DFT results

LaPd2GaGe (P4/nmm) was studied in r2SCAN, where its orbital-resolved DOS at EF for Ge 4p (eV⁻¹ per Ge atom) equals 0.69.
Pd2Mg2Ca (I4/mmm) was studied in r2SCAN, where its density of states at the Fermi level equals 0.34 per eV per atom.
AuAg2SrBr8 (P2/m) was studied in HSE06, where its magnitude of the largest Br magnetic moment within atomic spheres equals 0.20 μB and its magnitude of the largest Ag magnetic moment within atomic spheres equals 0.14 μB.
Within r2SCAN, Cr2NaSe4 (P2/m) is found to have a net spin moment of 0.76 μB per atom.